Within r2SCAN+rVV10, CsNaCoO3 [P2_1, No. 4] is found to have a mean atomic volume of 16.7 Å³/atom. SrO4 [I4/mmm] was studied in PBE, where its mean atomic volume equals 15.8 Å³/atom.